| Formula | Symmetry | System | Method | Remark | Theoretical largest energy gap near the Fermi level [eV] |
|---|---|---|---|---|---|
| Al2TaNbO8 | Cm | N substituting for O (site 8 of 8), 12.5% N | MS1 | doubtful | 1.932 |